First-principles data

- Y4Ag2ZnAl (R-3m, #166), (10-10) surface plane, 5.8 Å film: BEEF-vdW work function Φ 3.55 eV
- SrAgCrSe3 (P2_1/m, #11), V_Cr (q = 0) defect, 24-atom cell, from the pure elements: PBEsol energy of formation 2.10 eV
- InSbSeTe2, sheet: PBEsol+D3 calculated largest gap near E_F 0.589 eV, calculated energy gap between occupied and unoccupied states 0.589 eV
- Sr2RhZn (R3m, #160), (11-20) surface plane, 6.5 Å film: r2SCAN+D3(BJ) γ_surf 0.83 J/m2
- Hf2ZrS4Se2, Nb_Zr defect in a sheet, 1 in 4: TM valence band maximum below the vacuum level 5.43 eV
- Ba2EuCu6Al3 (C2/m, #12): r2SCAN (remark: doubtful) electronic density of states near the Fermi level (within about 0.4 eV) 0.874 states/eV per atom
- LaZnRhGe2 (I-4m2, #119): r2SCAN+SOC volume per atom 18.9 Å^3/atom
- Fe13Ge3 (Pm-3m, #221), Zn_Ge defect, 1 in 6: PBEsol+DMFT largest screened d-shell local moment in the paramagnetic phase 2.410 μB, max. d-shell μ_inst 2.648 μB
- Hf3Ru2Ir (P4/mmm, #123), (110) surface plane, 9.2 Å film: r2SCAN electronic density of states near the Fermi level (within about 0.2 eV) 0.415 states/eV per atom
- Cs2RuCl2Br4 (I4/mmm, #139), Cl_Br (q = 0) defect, 36-atom cell: MS1 total spin moment per cell 7.999 μB, largest local spin magnetic moment μ_spin 1.567 μB
- Ir2PdGa3 (P4/mmm, #123), (110) surface plane, 4.1 Å film: PBEsol γ_surf 1.78 J/m2
- Fe4Co6NiPd5 (P-1, #2): PBEsol average distance from Pd to its 12 nearest neighbors 2.590 Å
- CaZn3Ga (I4mm): PBEsol formation energy from the elements -0.29 eV per atom
- 8H-SiC (P6_3mc, #186), Se_C defect (site 4 of 4), 12.5% Se: r2SCAN calculated energy gap between occupied and unoccupied states 0.000 eV
- La2RuNi3As4 (C222, #21), P_As defect (site 2 of 3), 1 in 12: BEEF-vdW electronic density of states near the Fermi level (within about 0.4 eV) 0.590 states/eV per atom
- CsKAcBiTe4 (P2/m, #10): r2SCAN directional harmonic mean hole mass ⟨1/m_h*⟩⁻¹ 0.565 mₑ, G_Hill 13.44 GPa, E_Hill 34.27 GPa, mixing energy relative to K2AcBiTe4 and Cs2AcBiTe4 in the P2/m structure 25.98 meV atom⁻¹, Poisson's ratio (Voigt–Reuss–Hill average) 0.275, longitudinal acoustic velocity (polycrystalline average) 2.824 km/s
- Co6Fe3Al2In (Immm, #71): HSE06 electronic density of states near the Fermi level (within about 0.4 eV) 0.355 states/eV per atom, spin polarisation in the vicinity of the Fermi level -31.77 %, largest local spin magnetic moment μ_spin 3.279 μB, mixing energy relative to Co2FeAl and Co2FeIn in the Fm-3m structure 15.55 meV atom⁻¹
- Ga2AlP3 (Pm, #6), Sn_Al defect (site 1 of 2), 1 in 4: HSE06 (remark: doubtful: it includes the strain energy of another functional's geometry) energy of substitution 2.60 eV
- La5YAg4 (P4/mmm), (110) surface, 7.9 Å film: r2SCAN electronic density of states near the Fermi level (within about 0.2 eV) 1.165 states/eV per atom
- Ti4TaRu3Al2 (P4mm), neutral Al vacancy (next to 4 Al, 2 Ru and 8 Ti), 40-atom cell, from the pure elements: PET-OMAD-S (machine-learned potential) energy of formation 1.78 eV
- RuCu3Zn4 (P4/mmm, #123), Ag_Zn defect, 1 in 16: r2SCAN energy of substitution 0.73 eV
- Ca4N2ClI (R-3m), (11-20) surface, 9.2 Å film: PBEsol calculated min. direct gap 1.209 eV
- CsThS2F (P2_1/m, #11), (100) surface plane, 7.9 Å film: HSEsol calculated min. direct gap 4.057 eV
- Ni4CuIn (F-43m, #216): WC (remark: not the ground state; doubtful) electronic density of states near the Fermi level (within about 0.4 eV) 1.002 states/eV per atom